DFT results

Calculations on tetragonal Fe2YGe2 (I4/mmm) with PBEsol+DMFT yield a largest lasting moment of a d shell in the paramagnet of 0.655 μB, a largest instantaneous moment of a d shell of 1.848 μB and a mass enhancement of the quasiparticles of 1.725.
With PBEsol+SOC, we obtain for Co4Rh (I4/m) (+2% biaxial strain in the (001) plane, other dimensions held) a density of states within about 0.2 eV of the Fermi level of 1.276 states/eV per atom, a largest spin moment on one atom of 1.778 μB and a largest orbital moment on one atom, in size of 0.086 μB.
Calculations on hexagonal PdPtNd2P2 (P-6m2) (at the lattice parameters of La2PtPdP2) with HSE06 hybrid DFT yield a computed band gap of 0.00 eV.
Calculations on rhombohedral ZnCs4P2 (R-3m) ((0001) plane strained biaxially by -1.6%) with HSE06 hybrid DFT yield a computed band gap of 1.57 eV.